DFT results

Formula & Space group & System & Theory & Remark & Electron effective mass [mₑ] \\
\hline
NOClF$_4$ & I4cm & at 1 GPa & PBEsol+D3 & - & 2.30 \\
GeFBr & C2/m & - & rev-vdW-DF2 & doubtful & 0.60 \\
C$_6$Br$_6$ & P2$_1$/c & - & HSE06+D3(BJ) & - & 0.66 \\
ordered Hf$_{0.25}$Zr$_{0.25}$Ti$_{0.5}$O$_2$ & Pm & - & DFT (r2SCAN) & - & 1.38 \\
C13H10N4S5 & C2 & - & rVV10 & - & 1.41 \\
cotunnite HfO$_2$ & Pnma & under biaxial strain of +3% in the (001) plane & mTASK & - & 0.95 \\
Mg$_2$GeO$_4$ & Fd-3m & at 2.5 GPa & WC & - & 0.31 \\
Zn$_2$Cd$_5$S$_6$Se & R3m & - & DFT (r2SCAN) & - & 0.15 \\
Si$_2$H$_2$Cl$_4$ & P2$_1$/c & uniaxially strained by +1% along [001] & rVV10 & doubtful & 1.80 \\
C$_6$H$_6$O$_7$ & P2$_1$2$_1$2$_1$ & at 1.5 GPa & r²SCAN+D3(BJ) & doubtful & 4.94 \\
ordered Sn$_{0.25}$Ge$_{0.75}$O$_2$ & C2/m & uniaxially strained by +2% along [100] & GLLB-SC & - & 0.26 \\
ordered Mg$_{0.5}$Hg$_{0.5}$Se$_{0.5}$Te$_{0.5}$ & Pmm2 & - & DFT (PBEsol) & - & 0.06 \\